Computed values

Q: What does RPBE//rev-vdW-DF2 give for CH3CHI adsorbed on the Ir(111) surface precovered with 11.6 × 10^14 F atoms/cm² (in-plane cell area 1.03 nm²) (remark: the same calculation in rev-vdW-DF2 missed its lab check on clean surfaces)?
A: The formation energy relative to CH4(g), HI(g) and H2(g) is 1.23 eV.

Q: What does DFT-HSE06 give for a near-interface As vacancy at Al2O3 on cation-terminated In0.5Ga0.5As(001) (7.9 Å into the In0.5Ga0.5As from interface 1, the upper cation-terminated (001) face of In0.5Ga0.5As against Al2O3, at a site bonded to 2 Ga + 2 In, Fermi level at the VBM of In0.5Ga0.5As, against grey As) (remark: one site in one model; the defect moves or rebonds away from this site; not converged with the cell's size; not checked against measurements)?
A: The formation energy of the defect with charge q = -3 is 5.76 eV.

Task: estimate the RPBE//rev-vdW-DF2 result for BH2 adsorbed on Mo(321) precovered with 6.3 Br per nm² (1.11 nm² cell) (remark: the same calculation in rev-vdW-DF2 missed its lab check on clean surfaces).
Answer: formation energy relative to BH3(g) and H2(g) -1.73 eV and weakening of adsorption relative to the clean surface (positive if weaker) 0.57 eV

Q: What does optB88-vdW//rev-vdW-DF2 give for adsorbed CH2C(CH2)N on Al-terminated NiAl(100) (remark: the same calculation in rev-vdW-DF2 missed its lab check)?
A: The formation energy relative to CH4(g), NH3(g) and H2(g) is 0.49 eV.

Task: estimate the rev-vdW-DF2 result for Cu(CH3NC(CH2)NCH3) adsorbed on Al/Cu-terminated θ-CuAl2(101) (remark: this method missed its lab check).
Answer: formation energy ΔE_f with respect to solid copper and gaseous CH4, NH3 and H2 3.65 eV

Q: What does DFT-HSE06 give for V_Ga near the interface of Al2SiO5 with the (0001) face of GaN (4.1 Å into the GaN from interface 2, the N face, (000-1), of GaN against Al2SiO5, at a site bonded to 4 N, Fermi level at the VBM of GaN, against α-Ga) (remark: one site in one model; a nearby site is lower; a lower state of another sort isn't counted; a hybrid's energy for a metal is a doubtful reference; not checked against measurements)?
A: The formation energy of the defect with charge q = -3 is 13.53 eV.

Q: What does DFT-r2SCAN give for an interstitial H atom near the interface of SiO2 with GaN(1-100) (0.1 Å into the amorphous SiO2 from interface 1, bonded to 1 N at charge +1, bonded to 1 N at charge -1, Fermi level at the VBM of GaN, against H2 molecules) (remark: one site in one model; its depth differs with its charge; not checked against measurements)?
A: The formation energy of the defect with charge q = +1 is -1.31 eV.

Task: estimate the HISS result for interstitial oxygen near the Al2O3/Ge(001) heterointerface (0.5 Å into the Ge from interface 2, the lower (001) face of Ge against Al2O3, bonded to 3 Ge at charge 0, bonded to 1 Al + 2 Ge at charge -2, Fermi level at the VBM of Ge, against O2 molecules) (remark: one site in one model; not converged with the cell's size; not checked against measurements).
Answer: formation energy of the defect with charge q = 0 -1.94 eV

Task: estimate the DD-PBE0 result for an O vacancy occupied by a single H atom in amorphous Ga-Sn-Zn-O (Ga:Sn:Zn = 1:2:4) (site-averaged, E_F at the CBM, relative to ½O2 and ½H2) (remark: a learned potential made the glass; not checked against measurements; some of its traps are shallow in r2SCAN, and may ionise in a larger cell; at some sites another trap is over 1 eV lower).
Answer: formation energy at charge -1 3.48 eV

Q: What does optB88-vdW//rev-vdW-DF2 give for Zr(cyclo[C(CH2)CHCHCHCH])(MeCp) adsorbed on Al-terminated D023-ZrAl3(110) (remark: the same calculation in rev-vdW-DF2 missed its lab check)?
A: The E_f [reference phases: Zr(s), CH4(g), H2(g)] is 10.21 eV.

Task: estimate the r2SCAN+rVV10//rev-vdW-DF2 result for SiH2CH3 adsorbed on Si-terminated Mo3Si(110) precovered with 17.7 Si per nm² (1.35 nm² cell) (remark: the same calculation in rev-vdW-DF2 missed its lab check on clean surfaces; the search may have missed a lower arrangement of the layer).
Answer: formation energy relative to CH4(g), SiH4(g) and H2(g) -0.47 eV and weakening of adsorption relative to the clean surface (positive if weaker) 0.73 eV

Task: estimate the RPBE//rev-vdW-DF2 result for HCO adsorbed on Ru(0001) precovered with 5.9 C2H5 per nm² (1.02 nm² cell) (remark: the same calculation in rev-vdW-DF2 missed its lab check on clean surfaces; the layer rearranges into a higher form than its reference, and a lower one may exist; an adsorbed state may be short-lived).
Answer: formation energy relative to CH4(g), H2O(g) and H2(g) 2.69 eV and weakening of adsorption relative to the clean surface (positive if weaker) 0.81 eV

Task: estimate the optB88-vdW//rev-vdW-DF2 result for BH2 adsorbed on Rh(211) precovered with 10.3 B per nm² (1.07 nm² cell) (remark: the same calculation in rev-vdW-DF2 missed its lab check on clean surfaces).
Answer: formation energy relative to BH3(g) and H2(g) -2.15 eV and weakening of adsorption relative to the clean surface (positive if weaker) 0.19 eV

Q: What does HISS give for a Si vacancy near the interface of ZrO2/SiO2 on Si(001) (7.2 Å into the Si from interface 1, the upper (001) face of Si against SiO2, at a site bonded to 4 Si, Fermi level at the VBM of Si, against Si) (remark: one site in one model; not converged with the cell's size; not checked against measurements)?
A: The formation energy of the defect with charge q = -2 is 6.82 eV.

Q: What does RPBE//rev-vdW-DF2 give for the SiH2I adsorbate on the CoSi(100) slab with mixed Co–Si termination and a pre-existing I adlayer of 5.1 atoms/nm² (in-plane cell area 1.17 nm²) (remark: the same calculation in rev-vdW-DF2 missed its lab check on clean surfaces; the search may have missed a lower arrangement of the layer)?
A: The formation energy relative to SiH4(g), HI(g) and H2(g) is 0.71 eV and the weakening of adsorption relative to the clean surface (positive if weaker) is 2.49 eV.

Task: estimate the HISS result for the H interstitial at the SiO2/Si0.5Ge0.5(001) interface (Si0.5Ge0.5 strained to Si) (0.4 Å into the amorphous SiO2 from interface 2, bonded to 1 Si at charge +1, bonded to 1 Si at charge -1, Fermi level at the VBM of Si0.5Ge0.5, against H2 molecules) (remark: one site in one model; not checked against measurements).
Answer: formation energy of the defect with charge q = -1 2.00 eV

Task: estimate the DD-PBE0 result for interstitial H in non-crystalline In-Sn oxide of metal ratio In:Sn = 5:1 (mean over sites, Fermi level at the conduction band minimum, against ½H2) (remark: a learned potential made the glass; not checked against measurements; some of its traps are shallow in r2SCAN, and may ionise in a larger cell).
Answer: formation energy at charge -1 0.78 eV

Task: estimate the r2SCAN+rVV10//rev-vdW-DF2 result for SiHF on Co/Si-terminated CoSi2(110) (remark: the same calculation in rev-vdW-DF2 missed its lab check).
Answer: formation energy relative to HF(g), SiH4(g) and H2(g) -1.99 eV

Q: What does DFT-r2SCAN give for substitutional vanadium on the silicon site in the vicinity of the polar-face 4H-SiC/SiO2 interface (1.3 Å into the 4H-SiC from interface 2, the C face, (000-1), of 4H-SiC against SiO2, at a site bonded to 4 C, Fermi level at the VBM of 4H-SiC, against bcc V and Si) (remark: one site in one model; not checked against measurements)?
A: The formation energy of the defect with charge q = +1 is 1.22 eV, the formation energy of the defect with charge q = 0 is 2.07 eV and the formation energy of the defect with charge q = -1 is 4.04 eV.

Task: estimate the HISS result for (O2)_i in a-GaZnO (Ga:Zn = 5:1) (averaged over sites bordering voids, Fermi level at the bottom of the conduction band, O2 gas as reference) (remark: a learned potential made the glass; not checked against measurements, and a related check on crystals missed; without dispersion).
Answer: formation energy at charge 0 1.08 eV, formation energy at charge -1 -0.49 eV and formation energy at charge -2 -1.76 eV

Task: estimate the DFT-HSE06 result for interstitial O near the interface of SiO2 on Si(111) (0.6 Å into the Si from interface 1, bonded to 2 Si at charge 0, bonded to 2 Si at charge -2, Fermi level at the VBM of Si, against O2 molecules) (remark: one site in one model; its depth differs with its charge; not checked against measurements).
Answer: formation energy of the defect with charge q = -2 1.10 eV

Task: estimate the r2SCAN+rVV10//rev-vdW-DF2 result for an adsorbed H atom on Al/Co-terminated CoAl(110) in the presence of preadsorbed Co (17.6 atoms nm⁻²) (in-plane cell area 0.91 nm²) (remark: the same calculation in rev-vdW-DF2 missed its lab check on clean surfaces; the energy of spin polarization is rev-vdW-DF2's; the slab's lower magnetic state isn't used).
Answer: E_form (ref. H2(g)) -0.77 eV

Q: What does r2SCAN+rVV10//rev-vdW-DF2 give for SiHI2 adsorbed on Si-terminated PtSi(011) (axes b < a < c) precovered with 3.8 CH3 per nm² (in-plane cell area 1.58 nm²) (remark: the same calculation in rev-vdW-DF2 missed its lab check on clean surfaces)?
A: The formation energy relative to HI(g), SiH4(g) and H2(g) is -2.87 eV and the weakening of adsorption relative to the clean surface (positive if weaker) is -0.01 eV.

Q: What does RPBE//rev-vdW-DF2 give for CH3CH(CH3)NCHCH adsorbed on Ni/Si-terminated NiSi(010) (axes b < a < c) (remark: the same calculation in rev-vdW-DF2 missed its lab check)?
A: The formation energy relative to CH4(g), NH3(g) and H2(g) is 5.10 eV.

Q: What does rev-vdW-DF2 give for Al(dmap)Cl adsorbed on Al-terminated Ni2Al3(10-11) (dmap: 1-dimethylamino-2-propoxide) (remark: this method missed its lab check)?
A: The formation energy from Al(s), CH4(g), H2O(g), NH3(g), HCl(g) and H2(g) is 0.09 eV.

Task: estimate the RPBE//rev-vdW-DF2 result for CH3N(CH)CH3 on Al/Ru-terminated RuAl(110) (remark: the same calculation in rev-vdW-DF2 missed its lab check).
Answer: formation energy relative to CH4(g), NH3(g) and H2(g) 3.77 eV

Task: estimate the DFT-r2SCAN result for a missing oxygen atom near the interface of o-Hf0.5Zr0.5O2(100) on a-Al2O3 (0.8 Å into the orthorhombic Hf0.5Zr0.5O2 from interface 1, at a site bonded to 1 Al + 1 Hf + 1 Zr, Fermi level at the VBM of orthorhombic Hf0.5Zr0.5O2, against O2 molecules) (remark: one site in one model; not checked against measurements).
Answer: formation energy of the defect with charge q = +2 -0.92 eV, formation energy of the defect with charge q = +1 2.74 eV and formation energy of the defect with charge q = 0 6.64 eV

Q: What does optB88-vdW//rev-vdW-DF2 give for Hf(NH2)F on Hf/N-terminated HfN(100) (remark: the same calculation in rev-vdW-DF2 missed its lab check)?
A: The formation energy ΔE_f with respect to solid hafnium and gaseous HF, NH3 and H2 is -3.59 eV.

Q: What does DFT-HSE06 give for fluorine incorporated in place of oxygen in an amorphous InGaZnO4 network quenched at 270 kelvin per picosecond (in place of an O atom that was bonded to Zn at 1.87 and 1.98 Å and In at 2.08 and 2.22 Å, Fermi level at the bottom of the conduction band, with 1/2 F2 and 1/2 O2 as references) (remark: a learned potential made the glass; not checked against measurements; one site in one model)?
A: The formation energy at charge +1 is -1.14 eV.

Q: What does rev-vdW-DF2 give for Cu(CH3C(O)CHC(CH2)O)(P(CH3)3) adsorbed on Al/Cu-terminated η2-CuAl(001) (axes b < c < a) (remark: this method missed its lab check; a bond is so stretched that an adsorbate may be little more than its pieces)?
A: The formation energy (reference states: Cu(s), CH4(g), H2O(g), PH3(g), H2(g)) is 3.25 eV.